r²SCAN+rVV10//rev-vdW-DF2 run on C adlayer on the mixed Co/Si-terminated CoSi2(110) surface, surface cell area 1.21 nm² (remark: not checked against measurements) finished: adsorbate formation energy averaged over the layer, 0.8 nm⁻², with chemical potentials set by CH4(g) and H2(g) = 2.24 eV, adsorbate formation energy averaged over the layer, 2.5 nm⁻², with chemical potentials set by CH4(g) and H2(g) = 2.35 eV
rev-vdW-DF2 run on an adlayer of Al(CH3) on Mo(111), 1.2 nm² cell (remark: not checked against measurements; at best metastable in rev-vdW-DF2) finished: E_f per adsorbate at 11.6 nm⁻² (average, referenced to Al(s), CH4(g) and H2(g)) = -0.44 eV, E_f per adsorbate at 12.5 nm⁻² (average, referenced to Al(s), CH4(g) and H2(g)) = -0.31 eV
optB88-vdW//rev-vdW-DF2 run on Cl adatom overlayer on Co(0001), surface cell area 0.85 nm² (remark: not checked against measurements) finished: ΔEf per adsorbate at 9.4 nm^-2 vs. Cl2(g), mean = -2.08 eV, ΔEf per adsorbate at 10.6 nm^-2 vs. Cl2(g), mean = -1.88 eV, ΔEf per adsorbate at 14.1 nm^-2 vs. Cl2(g), mean = -1.17 eV
RPBE//rev-vdW-DF2 run on (110) facet of RhAl, Al/Rh-terminated, with adsorbed CH3O, surface cell area 1.01 nm² (remark: not checked against measurements; the surface itself rearranges; at best metastable in rev-vdW-DF2; may be far too high, as forms that rebuild the surface were set aside) finished: Ē_f per adsorbate (θ = 12.9 nm⁻², zero of energy: CH4(g), H2O(g), H2(g)) = 2.05 eV
RPBE//rev-vdW-DF2 run on atomic N adlayer on Si-terminated C49-TiSi2(021) (a < c < b), surface cell area 1.36 nm² (remark: not checked against measurements) finished: ΔEf per adsorbate at 0.7 nm^-2 vs. N2(g), mean = -0.86 eV, ΔEf per adsorbate at 2.2 nm^-2 vs. N2(g), mean = -0.85 eV, ΔEf per adsorbate at 3.7 nm^-2 vs. N2(g), mean = -0.84 eV, ΔEf per adsorbate at 5.9 nm^-2 vs. N2(g), mean = -0.67 eV
rev-vdW-DF2 run on I adatom overlayer on Ru(0001), surface cell area 1.02 nm² finished: ΔEf per adsorbate at 6.9 nm^-2 vs. I2(g), mean = -2.20 eV, ΔEf per adsorbate at 7.9 nm^-2 vs. I2(g), mean = -1.88 eV, ΔEf per adsorbate at 8.8 nm^-2 vs. I2(g), mean = -1.64 eV
r²SCAN+rVV10//rev-vdW-DF2 run on C adatom overlayer on Ir(211), surface cell area 1.09 nm² (remark: lies above a mixture of thinner and denser layers in rev-vdW-DF2) finished: adsorbate formation energy averaged over the layer, 6.4 nm⁻², with chemical potentials set by CH4(g) and H2(g) = 1.77 eV
r²SCAN+rVV10//rev-vdW-DF2 run on adsorbed layer of C atoms on Si-terminated Mo5Si3(110), surface cell area 1.01 nm² (remark: not checked against measurements) finished: adsorbate formation energy averaged over the layer, 1.0 nm⁻², with chemical potentials set by CH4(g) and H2(g) = 2.29 eV
r²SCAN+rVV10//rev-vdW-DF2 run on adlayer of Cp on Ni-terminated δ-Ni2Si(100) (axes b < a < c), surface cell area 1.05 nm² (remark: not checked against measurements) finished: adsorbate formation energy averaged over the layer, 1.0 nm⁻², with chemical potentials set by CH4(g) and H2(g) = 5.06 eV, adsorbate formation energy averaged over the layer, 1.9 nm⁻², with chemical potentials set by CH4(g) and H2(g) = 5.08 eV, adsorbate formation energy averaged over the layer, 2.9 nm⁻², with chemical potentials set by CH4(g) and H2(g) = 5.58 eV, adsorbate formation energy averaged over the layer, 3.8 nm⁻², with chemical potentials set by CH4(g) and H2(g) = 5.85 eV
optB88-vdW//rev-vdW-DF2 run on CHC overlayer on Pt(111), surface cell area 1.29 nm² (remark: the surface itself rearranges) finished: adsorbate formation energy averaged over the layer, 3.1 nm⁻², with chemical potentials set by CH4(g) and H2(g) = 3.06 eV, adsorbate formation energy averaged over the layer, 4.7 nm⁻², with chemical potentials set by CH4(g) and H2(g) = 3.11 eV, adsorbate formation energy averaged over the layer, 5.4 nm⁻², with chemical potentials set by CH4(g) and H2(g) = 3.16 eV, adsorbate formation energy averaged over the layer, 6.2 nm⁻², with chemical potentials set by CH4(g) and H2(g) = 3.35 eV
RPBE//rev-vdW-DF2 run on an adlayer of EtCp on Si-terminated NiSi2(111), 1.15 nm² cell (remark: not checked against measurements) finished: adsorbate formation energy averaged over the layer, 0.9 nm⁻², with chemical potentials set by CH4(g) and H2(g) = 8.25 eV, adsorbate formation energy averaged over the layer, 1.7 nm⁻², with chemical potentials set by CH4(g) and H2(g) = 8.39 eV, adsorbate formation energy averaged over the layer, 2.6 nm⁻², with chemical potentials set by CH4(g) and H2(g) = 8.30 eV, adsorbate formation energy averaged over the layer, 3.5 nm⁻², with chemical potentials set by CH4(g) and H2(g) = 8.56 eV, adsorbate formation energy averaged over the layer, 4.3 nm⁻², with chemical potentials set by CH4(g) and H2(g) = 8.83 eV, adsorbate formation energy averaged over the layer, 5.2 nm⁻², with chemical potentials set by CH4(g) and H2(g) = 9.46 eV
r²SCAN+rVV10//rev-vdW-DF2 run on an adlayer of atomic Cl on Si-terminated ZrSi2(021) (axes c < a < b), 0.92 nm² cell (remark: not checked against measurements) finished: ΔEf per adsorbate at 1.1 nm^-2 vs. Cl2(g), mean = -2.73 eV, ΔEf per adsorbate at 3.3 nm^-2 vs. Cl2(g), mean = -2.69 eV, ΔEf per adsorbate at 4.4 nm^-2 vs. Cl2(g), mean = -2.52 eV, ΔEf per adsorbate at 5.5 nm^-2 vs. Cl2(g), mean = -2.40 eV, ΔEf per adsorbate at 6.6 nm^-2 vs. Cl2(g), mean = -2.33 eV
optB88-vdW//rev-vdW-DF2 run on adsorbed (CH3)3CN layer on Si-terminated h-MoSi2(10-11), surface cell area 1.78 nm² (remark: not checked against measurements) finished: Ē_f per adsorbate (θ = 3.9 nm⁻², zero of energy: CH4(g), NH3(g), H2(g)) = 2.12 eV
optB88-vdW//rev-vdW-DF2 run on adsorbed layer of C atoms on Si-terminated NbSi2(10-12), surface cell area 1.53 nm² (remark: not checked against measurements; the surface itself rearranges; at best metastable in rev-vdW-DF2; lies above a mixture of thinner and denser layers in rev-vdW-DF2) finished: adsorbate formation energy averaged over the layer, 7.8 nm⁻², with chemical potentials set by CH4(g) and H2(g) = 2.13 eV, adsorbate formation energy averaged over the layer, 9.1 nm⁻², with chemical potentials set by CH4(g) and H2(g) = 2.22 eV, adsorbate formation energy averaged over the layer, 9.8 nm⁻², with chemical potentials set by CH4(g) and H2(g) = 2.22 eV
rev-vdW-DF2 run on an adlayer of Cp on Ni/Si-terminated NiSi(111), 1.16 nm² cell (remark: not checked against measurements; the surface itself rearranges) finished: adsorbate formation energy averaged over the layer, 3.5 nm⁻², with chemical potentials set by CH4(g) and H2(g) = 4.92 eV, adsorbate formation energy averaged over the layer, 4.3 nm⁻², with chemical potentials set by CH4(g) and H2(g) = 5.29 eV
optB88-vdW//rev-vdW-DF2 run on an adlayer of EtCp on Ni(111), 1.32 nm² cell (remark: not checked against measurements) finished: adsorbate formation energy averaged over the layer, 0.8 nm⁻², with chemical potentials set by CH4(g) and H2(g) = 5.23 eV, adsorbate formation energy averaged over the layer, 1.5 nm⁻², with chemical potentials set by CH4(g) and H2(g) = 5.29 eV, adsorbate formation energy averaged over the layer, 2.3 nm⁻², with chemical potentials set by CH4(g) and H2(g) = 5.34 eV, adsorbate formation energy averaged over the layer, 3.0 nm⁻², with chemical potentials set by CH4(g) and H2(g) = 5.56 eV
rev-vdW-DF2 run on H adatom overlayer on Cu(111), surface cell area 0.9 nm² (remark: at best metastable in rev-vdW-DF2) finished: ΔEf per adsorbate at 20.0 nm^-2 vs. H2(g), mean = 0.03 eV, ΔEf per adsorbate at 22.2 nm^-2 vs. H2(g), mean = 0.15 eV
r²SCAN+rVV10//rev-vdW-DF2 run on Si-terminated (210) surface of TiSi (indexed with b < c < a) with a layer of adsorbed Ti atoms, surface cell area 0.97 nm² (remark: not checked against measurements) finished: average formation energy per adsorbate at a coverage of 1.0 nm⁻², relative to bulk Ti = 0.99 eV
optB88-vdW//rev-vdW-DF2 run on C adlayer on the mixed Si/Ti-terminated Ti5Si3(0001) surface, surface cell area 1.44 nm² (remark: not checked against measurements; the surface itself rearranges; a forced packing, past saturation; its magnetic state may differ from rev-vdW-DF2's) finished: adsorbate formation energy averaged over the layer, 16.0 nm⁻², with chemical potentials set by CH4(g) and H2(g) = 1.40 eV
r²SCAN+rVV10//rev-vdW-DF2 run on an adlayer of Me-amd on Co/Si-terminated CoSi(100), 1.56 nm² cell, Me-amd: N,N'-dimethylacetamidinate (remark: not checked against measurements; a forced packing, past saturation; the slab's lower magnetic state isn't used) finished: Ē_f per adsorbate (θ = 5.1 nm⁻², zero of energy: CH4(g), NH3(g), H2(g)) = 4.92 eV
r²SCAN+rVV10//rev-vdW-DF2 run on (110) facet of NiAl, Al/Ni-terminated, with adsorbed NH, surface cell area 0.94 nm² (remark: not checked against measurements) finished: adsorbate formation energy averaged over the layer, 1.1 nm⁻², with chemical potentials set by NH3(g) and H2(g) = -0.35 eV, adsorbate formation energy averaged over the layer, 6.4 nm⁻², with chemical potentials set by NH3(g) and H2(g) = -0.46 eV, adsorbate formation energy averaged over the layer, 8.5 nm⁻², with chemical potentials set by NH3(g) and H2(g) = -0.47 eV
r²SCAN+rVV10//rev-vdW-DF2 run on an adlayer of CH3CH(CH2)CH3 on Al-terminated Al3Ta(110), 1.4 nm² cell (remark: not checked against measurements) finished: adsorbate formation energy averaged over the layer, 5.0 nm⁻², with chemical potentials set by CH4(g) and H2(g) = 2.75 eV, adsorbate formation energy averaged over the layer, 5.7 nm⁻², with chemical potentials set by CH4(g) and H2(g) = 3.13 eV
optB88-vdW//rev-vdW-DF2 run on an adlayer of NH on Si-terminated IrSi(011) (axes b < a < c), 1.57 nm² cell (remark: not checked against measurements; the surface itself rearranges; the thin slab's top layer has slid) finished: adsorbate formation energy averaged over the layer, 13.3 nm⁻², with chemical potentials set by NH3(g) and H2(g) = 0.36 eV
RPBE//rev-vdW-DF2 run on N(CH3)2* on Si-terminated PtSi(011) (axis setting b < a < c), surface cell area 1.58 nm² (remark: not checked against measurements) finished: Ē_f per adsorbate (θ = 0.6 nm⁻², zero of energy: CH4(g), NH3(g), H2(g)) = 1.41 eV, Ē_f per adsorbate (θ = 1.9 nm⁻², zero of energy: CH4(g), NH3(g), H2(g)) = 1.47 eV, Ē_f per adsorbate (θ = 2.5 nm⁻², zero of energy: CH4(g), NH3(g), H2(g)) = 1.51 eV, Ē_f per adsorbate (θ = 3.2 nm⁻², zero of energy: CH4(g), NH3(g), H2(g)) = 1.55 eV, Ē_f per adsorbate (θ = 3.8 nm⁻², zero of energy: CH4(g), NH3(g), H2(g)) = 1.60 eV, Ē_f per adsorbate (θ = 4.4 nm⁻², zero of energy: CH4(g), NH3(g), H2(g)) = 1.72 eV